Within hybrid DFT (HSE06), BaBiO2(IO3) in Cmc21 is found to have a ΔHf of -1.29 eV per atom.

CaRuSi in P4/nmm was studied in DFT (r2SCAN), where its ΔHf equals -0.72 eV per atom.

Within DFT (r2SCAN), ordered CsTa0.5Nb0.5N2 in I-4 is found to have a ΔHf of -1.07 eV per atom.

Mn5Ga2Si in I4/mmm was studied in DFT (r2SCAN), where its ΔHf equals -0.21 eV per atom.

Within r2SCAN+rVV10, CaNiHf2O7 in Cmcm is found to have a ΔHf of -3.02 eV per atom.

Zr18SnAs9Te17 in P3m1 was studied in DFT (r2SCAN), where its ΔHf equals -1.13 eV per atom.

Within HSEsol, CuGaSnSeS3 in P1 is found to have a ΔHf of -0.57 eV per atom.

LiYMgSe3 in C2/m was studied in r2SCAN+rVV10, where its ΔHf equals -1.79 eV per atom.

MoIn31Sn16Te16 in P2 was studied in r2SCAN+rVV10, where its ΔHf equals -0.16 eV per atom.

Ta6Ni16Ge7 in Fm-3m was studied in DFT (r2SCAN), where its ΔHf equals -0.37 eV per atom.

Within DFT (r2SCAN), Pb2VO4 in P42/mbc is found to have a ΔHf of -1.84 eV per atom.

Ba3Ta5O15 in P4/mbm was studied in DFT (r2SCAN), where its ΔHf equals -3.27 eV per atom.

Within DFT (r2SCAN), Mg4NiO5 in Fdd2 is found to have a ΔHf of -2.54 eV per atom.

Within DFT (PBEsol), Na9O3(PO4) in P-4m2 is found to have a ΔHf of -1.46 eV per atom.

Within DFT (r2SCAN), HfAu7 in Fm-3m is found to have a ΔHf of -0.07 eV per atom.

Ta3VOs4Ir4Zn4 in P-43m was studied in DFT (r2SCAN), where its ΔHf equals -0.43 eV per atom.

Within DFT (r2SCAN), TaNi5 in Cmmm is found to have a ΔHf of -0.20 eV per atom.

K3VS4 in Pnma was studied in r2SCAN+rVV10, where its ΔHf equals -1.39 eV per atom.

Sc2Hf4TiTaN10 in Cm was studied in DFT (r2SCAN), where its ΔHf equals -1.84 eV per atom.

Within DFT (r2SCAN), CoSbS in P213 is found to have a ΔHf of -0.35 eV per atom.

V3Fe3Si2 in R32 was studied in DFT (r2SCAN), where its ΔHf equals -0.29 eV per atom.

Within r2SCAN+rVV10, AgSbTe2 in R3m is found to have a ΔHf of -0.04 eV per atom. As measured, AgSbTe2 (Fm-3m) has a formation enthalpy of -44.5 kJ/mol (298 K, EMF).

Within DFT (r2SCAN), tetragonal KSbF6 in P42/mcm is found to have a ΔHf of -2.77 eV per atom.

Zn3CoSe4 in Pmc21 was studied in DFT (r2SCAN), where its ΔHf equals -0.70 eV per atom.